1. W₃MoSe₆Te₂ (space group Pmm2, #25), I_{Te} defect, site fraction 1/4: optB88-vdW energy of substitution 0.75 eV